With r2SCAN + T-matrix and Boltzmann transport, we obtain for H at an interstitial site (H_{i}) in magnesium oxide (q = -1, defect density 1×10²⁰ cm⁻³, without phonon-carrier scattering) (remark: this method missed its lab check on dopants that give free carriers; the defect's scattering is probably a little low) a relative reduction in κ_ph (300 K) of 25 % and an increase in thermal resistivity at room temperature of 6.1 m K/kW.

Calculations on the etch step (*Si)2(*SiF)SnF + HF(g) → (*Si)2SnF2 + *SiHF (HF breaking the Sn-Si dimer bond; Sn in place of the reacting Si atom) on F-Si(100) surface (2×1, 1 F on each dimer atom) (periodic slab with a lateral area of 1.18 nm²) with HSE06-D3(BJ)//r2SCAN+rVV10 with a ωB97M-V cluster correction (remark: r2SCAN+rVV10 missed its lab check on barriers) yield an activation energy from the adsorbed state of 1.33 eV, a relative TS energy (separated reactants = 0) of 1.02 eV and an energy barrier for the reverse reaction of 1.59 eV.

With HSE06, we obtain for In substituting for Hf (In_{Hf}) in HZO [No. 65] (remark: a lower state may be missing; a charge may not be stable; not checked against measurements) a zero-phonon line (ZPL) for electron capture at q = 0 of 4.90 eV, an E_rel (e⁻ capture at q = 0) of 1.51 eV, a ⟨ħω⟩ (e⁻ capture, initial q = 0) of 49 meV, a Huang–Rhys factor (lower bound) for electron capture in the 0 charge state of 30.8, a classical barrier height E_b for radiationless electron capture at defect charge 0 of 1.90 eV and a luminescence band maximum for radiative capture of an electron by the defect with charge 0 of 3.39 eV.

Calculations on the reaction O-H* + O-Hf(NMe2)3* → (O)2Hf(NMe2)2* + HNMe2 (later ligand exchange; following O-H* + Hf(NMe2)4 → O-Hf(NMe2)3* + HNMe2; the grafted Hf is bonded to two O and one OH of the surface) on hydroxylated monoclinic ZrO2(001) with 7.5 bridging OH/nm² (1.07 nm² slab cell) with RPBE//r2SCAN+rVV10 (remark: not checked against measurements; other bonds change too) yield a reaction energy ΔE_r to the isolated products of -0.69 eV, a ΔE_r to the adsorbed product state, prior to desorption of -0.47 eV and a ΔE_des of the gaseous product of -0.22 eV.

Calculations on the gas-phase dissociation ZnF(OH) → Zn(OH) + F with PBE0-D3(BJ)//ωB97X-D3(BJ) (remark: not checked against measurements) yield a BDE at 0 K of 5.09 eV.

With ωB97M-V/SMD//B3LYP-D4, we obtain for the splitting of the silicon–chlorine bond of SiH(SiH3)2–Cl (a cluster mimicking silicon etched with a halogen) by HF2⁻ in water (microsolvated by 3 extra waters, 1 mol/L etchant, associative route) (remark: this method missed its lab check; rough, as its top isn't a saddle) a largest free energy barrier at 25 °C measured from the reactants or any preceding minimum of 34.9 kJ mol⁻¹ and a base-10 logarithm of the per-bond Eyring rate in s⁻¹ at 25 °C and an etchant concentration of 1 mol L⁻¹ of 6.7.

With RPBE on r2SCAN geometries, we obtain for Ge substituting for Al (Ge_{Al}) in scandium trialuminide [No. 221] (element-rich limits at μ_i = μ_i(pure element) or where a vacancy formation energy reaches zero, other compounds neglected) (remark: not checked against measurements) a dissolution energy of Ge from bulk Ge (Al-rich) of 0.29 eV and a dissolution energy of Ge from bulk Ge (Sc-rich) of -0.29 eV.

Calculations on adsorbed H2O on the Al-terminated γ-TiAl(110) surface with RPBE//rev-vdW-DF2 (remark: the same calculation in rev-vdW-DF2 missed its lab check on binding energies) yield an adsorption free energy in the harmonic approximation at 200 °C and 10 Pa of 0.77 eV, an adsorption free energy in the harmonic approximation at 300 °C and 10 Pa of 0.97 eV and an adsorption free energy in the harmonic approximation at 400 °C and 10 Pa of 1.17 eV.

Calculations on the ligand transfer F* + Sn(acac)2 → acac* + SnF(acac), which hands acac to a top Si atom (originally bonded to 3 N and 1 F) on (0001) face of beta-Si3N4 bearing 6.0 fluorine atoms and 6.0 NH per square nanometer (lateral cell area of 1.50 nm²) with r2SCAN+rVV10 (remark: the product has a lower form) yield a bond distance of the new O–Si bond in the final state of 1.66 Å.

With ωB97X-D3(BJ), we obtain for gaseous MoCpH(CO)3⁻ (doublet, rearranged, anion of: tricarbonyl(cyclopentadienyl)hydridomolybdenum) a net atomic charge of molybdenum in the Hirshfeld scheme of 0.27 e and a Mo Hirshfeld spin population of 0.22.

Calculations on the aqueous GeHF2-SiH3 + HF reaction (Ge–Si cleavage, SiGe cluster model) (direct reaction in 1 M etchant without forming an adduct, 3 extra explicit solvent waters) with DLPNO-CCSD(T)/CBS//B3LYP-D4 plus ωB97M-V/SMD solvation (remark: this method missed its lab check; the change with temperature is unreliable; ωB97M-V's barriers for Ge and SiGe are far above those from measured etch rates) yield a base-10 logarithm of the per-bond Eyring rate in s⁻¹ at 80 °C and an etchant concentration of 1 mol L⁻¹ of -19.0.

Calculations on the reaction Y-O + H2O → Y-OH + H-O of one molecule with one Y-O bond in Y2O3 in the amorphous state (at one 3.91 Å bond picked for a low transition state, with the attacked Y bonded to 5 O, and the leaving O to 3 Y at angles of 81°, 89° and 136° to the bond, in the product) with r2SCAN+rVV10 (remark: a learned potential made the glass; other bonds change too; the molecule falls apart with no barrier; the attacked bond doesn't fully break) yield a separation between the Y under attack and the departing O of 4.06 Å, an Y···O separation of the attacked centre and the guest molecule's O of 2.35 Å, a separation between the incoming molecule's O and the transferred H of 1.31 Å and a distance of the transferred hydrogen atom from the leaving oxygen atom of 1.11 Å.

With r2SCAN, we obtain for planar-constrained hexagonal h-GaN with 25% of the cations replaced by Er (σ = 0, single SQS configuration, Ga36Er12N48) (remark: not checked against measurements) a lattice parameter a of 3.472 Å and a lattice constant c of 4.778 Å.

Calculations on Al(CH3CH(CH2)CH3)(Me-amd) adsorbed on Al-terminated θ-CuAl2(001) (Me-amd: N,N'-dimethylacetamidinate) with optB88-vdW//rev-vdW-DF2 (remark: the same calculation in rev-vdW-DF2 missed its lab check) yield an energy of formation from Al(s), CH4(g), NH3(g) and H2(g) of 4.03 eV.

With r2SCAN, we obtain for Mg on Si's site in 4H-SiC [P63mc] (in its lowest form at each charge) (remark: not checked against measurements) a relaxation volume (charge state -1, electron reservoir at the VBM) of 7.6 Å^3, a V_rel (q = -1, E_F = CBM) of 7.2 Å^3, a biaxial strain coefficient of the formation energy ((001) plane, tensile strain positive) in charge state -1, Fermi energy at the valence-band maximum of -151 meV/%, a dE_f/dε for uniaxial stress ∥ [100] (ε > 0 in tension, q = -1, E_F = E_VBM, min. over orientations) of -97 meV/% and a max. dE_f/dε over orientations (uniaxial stress ∥ [100], tensile ε > 0, q = -1, E_F = E_VBM) of -42 meV/%.

With scalar-relativistic LDA, we obtain for the Mo–Tl pair (neutral atoms, isolated) (lowest electronic state found, relative to the separated-atom limit) (remark: not checked against measurements) an energy relative to the separated atoms at R = 0.9 Å of 446.2 eV and an energy relative to the separated atoms at R = 1 Å of 279.0 eV.

Calculations on an In atom (neighbours O at 2.05, 2.12, 2.15, 2.17 and 2.25 Å; nearest metal Zn at 3.12 Å) in amorphous In-Ga-Zn oxide (In:Ga:Zn = 4:2:3) (defect-free, quenched sample 6) with r2SCAN ΔSCF (remark: not checked against measurements; a learned potential made the glass) yield an In 3d core-level shift (CLS) from the mean In binding energy in the pristine film of 0.17 eV.

Calculations on an interstitially incorporated O2 molecule in amorphous indium-gallium oxide (In:Ga molar ratio of 2:1) (at a site beside a void where it rests at charge 0 as a triplet O2 molecule, with O bonded to Ga at 2.33 Å, and O bonded to In at 2.41 Å, Fermi level at the conduction band minimum, against O2 gas) with HSE06 (remark: a learned potential made the glass; not checked against measurements, and a related check on crystals missed; without dispersion; one site in one model; includes a lasting rearrangement of the glass) yield a formation energy in charge state -2 of 0.54 eV.

Calculations on Si at an interstitial site (Si_{i}) in monoclinic arsenic triselenide [No. 14] with DD-RSH-CAM yield a nearest-neighbour Si–Se distance, charge state +2 of 2.28 Å and a nearest-neighbour Si–Se distance, charge state 0 of 2.29 Å.

Calculations on PH3(ads) on clean Rh(111) (undissociated, 1.01 molecules/nm²) with r2SCAN+rVV10 (remark: at best metastable, as a reacted form is lower in r2SCAN+rVV10) yield a closest bonding distance of adsorbate P to surface Rh of 2.19 Å and a largest adsorption-induced change in P-H bond length of -0.006 Å.

Calculations on polar orthorhombic HfO2 (space group 29) with cation-site Sb at 18.8% and compensating O vacancies on 4.69% of the O sublattice (zero stress, one Hf26Sb6O61 SQS supercell, coherent switching, oxygen moving across the cation planes, Pbcm pathway) with HSE06 on r2SCAN+rVV10 geometries yield a calculated band gap (at the transition state) of 2.69 eV.

Calculations on HfCl4 adsorbed on fluorinated rutile TiO2(110) with 5.2 terminal and 5.2 bridging F per nm² (undissociated, 0.87 molecules/nm²) with rev-vdW-DF2//r2SCAN+rVV10 (remark: not checked against measurements; depends on the slab's thickness; the surface is metastable, as it has a lower form) yield an adsorption energy (negative if bound) of -0.42 eV.

Calculations on Re grown pseudomorphically on Ta(110) (θ = 1 ML) with r2SCAN+rVV10 yield a work function, φ of 4.62 eV, a minimum interatomic distance between the first monolayer and substrate Ta of 2.59 Å, a q_Bader per atom (first layer) of -0.53 e, a size of the outermost atomic layer's Hirshfeld spin moment, per atom of 0.00 μB and a surface-layer d-band centre with respect to the Fermi level of -0.51 eV.

With RPBE//r2SCAN+rVV10, we obtain for the reaction GaCH3(g) → GaCH3* (adsorption of a growth species) on α phase of the clean GaAs(001)-c(4×4) surface (1.28 nm² slab cell) (remark: not checked against measurements; a bond of the slab itself opens) an adsorption energy E_ads (negative if bound) of -1.48 eV.

Calculations on t-phase Hf0.5Zr0.5O2 (space group P42/nmc) (epitaxially strained to the (101) plane of the polar phase at 0% biaxial strain, in its own lowest-energy orientation, single Hf16Zr16O64 SQS) with PBEsol (remark: not checked against measurements) yield a minimum pseudocubic lattice parameter of 5.034 Å, an intermediate pseudo-cubic cell parameter of 5.065 Å and a longest pseudocubic axis of 5.182 Å.

Calculations on Mg on Ga's site next to a vacancy of Ga in wurtzite GaN [P63mc] (charge -1, spin 3/2, about C1 symmetry, nucleus: Mg with 4 N at 2.01 to 2.06 Å, part of the defect, 2.01 Å from the atom with the most spin) with r2SCAN on HSE06 geometries yield a ²⁵Mg quadrupolar coupling constant C_Q of 4.69 MHz and a Voronoi spin population of the atom of 0.001 electrons.

With a collision-limit estimate on PBE0-D3(BJ), we obtain for the gas-phase reaction TiBr4 → TiBr3 + Br (remark: not checked against measurements) a maximum possible log10 k∞ at 200 °C, k∞ in s⁻¹ of -15.8, a maximum possible log10 k∞ at 300 °C, k∞ in s⁻¹ of -10.0 and a maximum possible log10 k∞ at 400 °C, k∞ in s⁻¹ of -5.9.

With PBEsol, we obtain for cation-deficient wurtzite Al0.75Sc0.25N with 2.08% of cation sites vacant to compensate Si on 6.25% of cation sites (σ = 0, single SQS configuration, Al32Sc12Si3N48) a low-frequency dielectric constant for E ⊥ c, clamped cell of 9.82 and an ε_∥(0) for E ∥ c at fixed strain of 13.14.

With rev-vdW-DF2, we obtain for Ru_3/1T-HfS2 (monolayer) (lowest-energy isomer identified, without surface reaction) (remark: the same calculation in r2SCAN+rVV10 missed its lab check; a much lower form may have been missed; rests on an intact structure that is metastable against reacting with the surface) an energy released per atom when isolated adatoms aggregate into the cluster (positive if exothermic) of 0.38 eV, an E/atom above the bulk metal of 1.87 eV and an energy released per atom on forming the adsorbed cluster from free gas-phase atoms (positive if exothermic) of 5.29 eV.

Calculations on Pca2₁ Hf0.5Zr0.5O2 with 6.25% Si on the cation sites ((111) thin film under 0% epitaxial strain, equal biaxial, one Hf15Zr15Si2O64 SQS supercell, single-domain, Cartesian 1 along the longest lattice vector of the polar cell, 3 along +P with fluorite as the zero of polarization) with r2SCAN (remark: not checked against measurements) yield a C11 of 276 GPa, a C22 of 371 GPa, a C33 of 376 GPa, a C23 of 125 GPa, a C13 of 77 GPa and a C12 of 106 GPa.

Calculations on the reaction Ca-O + H2O → Ca-OH + H-O of one molecule with one Ca-O bond in CaMgSi2O6 in the amorphous state (at one 2.27 Å bond picked as typical, with the attacked Ca bonded to 6 O, and the leaving O to 1 Si and 2 Ca at angles of 117° and 135° to the bond, with the molecule beside it, before it reacts) with r2SCAN+rVV10 (remark: a learned potential made the glass; other bonds change too) yield a separation between the Ca under attack and the departing O of 2.32 Å, a Ca···O separation of the attacked centre and the guest molecule's O of 3.18 Å, a separation between the incoming molecule's O and the transferred H of 1.00 Å and a distance of the transferred hydrogen atom from the leaving oxygen atom of 1.58 Å.

Calculations on the removal of one surface atom as HfBr4(g) on bare m-HfO2(001) + 5.7 HBr(ads)/nm² in a rearranged geometry (lateral cell area of 1.05 nm²) with r2SCAN+rVV10 (remark: not checked against measurements; a rebuilt layer, which a real surface needn't reach; an upper bound) yield a removal energy at the easiest site found, with any ligands taken from the surface of 4.06 eV.